r²SCAN+D3(BJ) run on ordered Hf0.25Ti0.75S2 (R-3m) finished: volume = 20 Å³ per atom